DFT results

r2SCAN meta-GGA gives Ti3Lu4O12 [R-3, rhombohedral] (-3% (0001) biaxial strain) a strain along the (0001) plane normal of 3.837 %.